Calculations on Y3Mg3CuAgAl (space group P-6) with DFT-r2SCAN yield a zz component of the Cu electric-field-gradient tensor in its principal axis system of 0.57 ×10²¹ V/m², an EFG asymmetry (Cu) of 0.00, an absolute value of eQV_zz/h at the copper nucleus of 3.02 MHz, a frequency of the uppermost Cu NQR line of 1.51 MHz, a zz component of the Ag electric-field-gradient tensor in its principal axis system of 3.98 ×10²¹ V/m² and an EFG asymmetry (Ag) of 0.00.